DFT results

* amorphous In₀.₆₁Si₀.₂₈Sn₀.₁₁O₁.₆₉₅: r2SCAN+rVV10 (remark: a learned potential made the glass; this method failed its lab check; its conductivities tend to be low) k_AF (T = 600 K) 0.715 W m-1 K-1
* amorphous (In₂O₃)₀.₈₀₅(SnO₂)₀.₁₆₅(ZnO)₀.₀₃₁: r2SCAN+rVV10 (remark: a learned potential made the glass; this method failed its lab check; its conductivities tend to be low) k_AF (T = 100 K) 0.456 W m-1 K-1, k_AF (T = 150 K) 0.600 W m-1 K-1, k_AF (T = 200 K) 0.699 W m-1 K-1, k_AF (T = 250 K) 0.767 W m-1 K-1, k_AF (T = 400 K) 0.869 W m-1 K-1, k_AF (T = 500 K) 0.898 W m-1 K-1
* amorphous As₄₄Se₅₆: r2SCAN+rVV10 (remark: a learned potential made the glass; this method failed its lab check; its conductivities tend to be low) k_AF (T = 600 K) 0.157 W m-1 K-1
* amorphous La2O3/SiO2-doped HfO2 (10.5 mol% La2O3 and 5.5 mol% SiO2): r2SCAN+rVV10 (remark: a learned potential made the glass; this method failed its lab check; its conductivities tend to be low) k_AF (T = 100 K) 0.412 W m-1 K-1, k_AF (T = 150 K) 0.561 W m-1 K-1, k_AF (T = 200 K) 0.671 W m-1 K-1, k_AF (T = 250 K) 0.750 W m-1 K-1, k_AF (T = 400 K) 0.875 W m-1 K-1, k_AF (T = 500 K) 0.913 W m-1 K-1
* amorphous Ta72W28 oxide: r2SCAN+rVV10 (remark: a learned potential made the glass; this method failed its lab check; its conductivities tend to be low) k_AF (T = 100 K) 0.312 W m-1 K-1, k_AF (T = 150 K) 0.411 W m-1 K-1, k_AF (T = 200 K) 0.481 W m-1 K-1, k_AF (T = 250 K) 0.532 W m-1 K-1, k_AF (T = 400 K) 0.623 W m-1 K-1, k_AF (T = 500 K) 0.654 W m-1 K-1
* amorphous Ta₀.₇Ti₀.₃O₂.₃₅: r2SCAN+rVV10 (remark: a learned potential made the glass; this method failed its lab check; its conductivities tend to be low) k_AF (T = 600 K) 0.884 W m-1 K-1
* amorphous In₀.₇₈Sn₀.₂₂O₁.₆₁: r2SCAN+rVV10 (remark: a learned potential made the glass; this method failed its lab check; its conductivities tend to be low) k_AF (T = 600 K) 0.851 W m-1 K-1
* amorphous Hf₀.₈₈Y₀.₁₂O₁.₉₄: r2SCAN+rVV10 (remark: a learned potential made the glass; this method failed its lab check; its conductivities tend to be low) k_AF (T = 600 K) 0.989 W m-1 K-1
* amorphous Si60B40 at 1.956 g/cm³: r2SCAN+rVV10 (remark: a learned potential made the glass; this method failed its lab check; its conductivities tend to be low) k_AF (T = 600 K) 0.678 W m-1 K-1
* amorphous Sb₅₇Te₄₃: r2SCAN+rVV10 (remark: a learned potential made the glass; this method failed its lab check; its conductivities tend to be low) k_AF (T = 100 K) 0.158 W m-1 K-1, k_AF (T = 150 K) 0.164 W m-1 K-1, k_AF (T = 200 K) 0.167 W m-1 K-1, k_AF (T = 250 K) 0.168 W m-1 K-1, k_AF (T = 400 K) 0.169 W m-1 K-1, k_AF (T = 500 K) 0.170 W m-1 K-1
* amorphous Si₀.₆₃Y₀.₃₇O₁.₈₁₅: r2SCAN+rVV10 (remark: a learned potential made the glass; this method failed its lab check; its conductivities tend to be low) k_AF (T = 100 K) 0.404 W m-1 K-1, k_AF (T = 150 K) 0.535 W m-1 K-1, k_AF (T = 200 K) 0.623 W m-1 K-1, k_AF (T = 250 K) 0.686 W m-1 K-1, k_AF (T = 400 K) 0.796 W m-1 K-1, k_AF (T = 500 K) 0.835 W m-1 K-1
* amorphous Al₀.₇₃Nb₀.₂₇O₁.₇₇: r2SCAN+rVV10 (remark: a learned potential made the glass; this method failed its lab check; its conductivities tend to be low) k_AF (T = 100 K) 0.465 W m-1 K-1, k_AF (T = 150 K) 0.710 W m-1 K-1, k_AF (T = 200 K) 0.898 W m-1 K-1, k_AF (T = 250 K) 1.04 W m-1 K-1, k_AF (T = 400 K) 1.27 W m-1 K-1, k_AF (T = 500 K) 1.35 W m-1 K-1
* amorphous SiYOxNy (Si:Y = 61:39, O:N = 80:20): r2SCAN+rVV10 (remark: a learned potential made the glass; this method failed its lab check; its conductivities tend to be low) k_AF (T = 100 K) 0.405 W m-1 K-1, k_AF (T = 150 K) 0.551 W m-1 K-1, k_AF (T = 200 K) 0.652 W m-1 K-1, k_AF (T = 250 K) 0.724 W m-1 K-1, k_AF (T = 400 K) 0.850 W m-1 K-1, k_AF (T = 500 K) 0.894 W m-1 K-1
* amorphous As₄₇Te₅₃: r2SCAN+rVV10 (remark: a learned potential made the glass; this method failed its lab check; its conductivities tend to be low) k_AF (T = 600 K) 0.131 W m-1 K-1
* amorphous Ge₄₇Se₃₀Te₂₃: r2SCAN+rVV10 (remark: a learned potential made the glass; this method failed its lab check; its conductivities tend to be low) k_AF (T = 600 K) 0.182 W m-1 K-1
* amorphous Si₀.₆₃Al₀.₃₇O₁.₈₁₅: r2SCAN+rVV10 (remark: a learned potential made the glass; this method failed its lab check; its conductivities tend to be low) k_AF (T = 600 K) 1.13 W m-1 K-1